HfMoVS6 (P312); vdW-DF-C09; density of states within about 0.2 eV of the Fermi level 0.623 states/eV per atom; largest spin moment on one atom 0.001 μB
Sn5CdTe6 (C2/m), +1% axial strain in the [010] direction; PBEsol; volume 30 Å³/atom
Cd4S3Se (Pm), +3% [100]/[001] shear strain; PBEsol; calculated band gap 0.8 eV
C12Cl8N4S2 (C2/m); rVV10; lowest optical phonon at the zone centre (negative if imaginary) -79.04 cm⁻¹